First-principles data

With r2SCAN, for the best-conducting or the mean polarisation, we obtain for GaCu32Li16Ge3Si12 (Im-3m, no. 229) a lowest plasmon energy ħω_p (highest-conductivity or averaged polarization) of 2.15 eV.